We ran vdW-DF2 on monoclinic La2LiMoO6 in P21/c and found that its maximum site-projected spin moment is 0.703 μ_B.